Computed values

| Compound | Space group | Functional | Bulk modulus divided by modulus of rigidity | Speed of longitudinal sound waves [km s⁻¹] | Shear sound velocity [km s⁻¹] | Average sound velocity [km s⁻¹] | ΘD [K] | Amorphous limit of the lattice thermal conductivity [W m-1 K-1] |
|---|---|---|---|---|---|---|---|---|
| rhombohedral Cs2LiScCl6 | R-3m | r2SCAN+rVV10 | 1.70 | 3.63 | 2.09 | 2.32 | 230 | 0.48 |